DFT results

Q: What does HSE06 + spin-orbit coupling give for Hg0.3125Mg0.6875Se/In0.5625Ga0.4375As0.125P0.25Sb0.625 grown on CdS0.125Se0.875(110)?
A: The valence band offset ΔE_v (positive if lower in In0.5625Ga0.4375As0.125P0.25Sb0.625) is -1.48 eV and the calculated band gap E_g of Hg0.3125Mg0.6875Se is 1.81 eV.

Task: estimate the HSE06 + spin-orbit coupling result for In0.25Al0.3125Ga0.4375N/GaN grown on GaN(0001) (remark: this method failed a lab check: barrier for holes).
Answer: valence band offset ΔE_v (positive if lower in GaN) 0.000750 eV

Q: What does HSE06 + spin-orbit coupling give for Al0.1875Ga0.8125N/Al0.625Ga0.375N grown on Al0.1875Ga0.8125N(10−10) (remark: this method failed a lab check: barrier for holes)?
A: The valence band offset ΔE_v (positive if lower in Al0.625Ga0.375N) is 0.356 eV.

Task: estimate the a dielectric-dependent hybrid + spin-orbit coupling result for LaAl0.5In0.5O3/NaTaO3 on NaTaO3(001).
Answer: valence band offset ΔE_v (positive if lower in NaTaO3) 0.302 eV, calculated band gap E_g of LaAl0.5In0.5O3 6.50 eV and calculated band gap E_g of NaTaO3 4.48 eV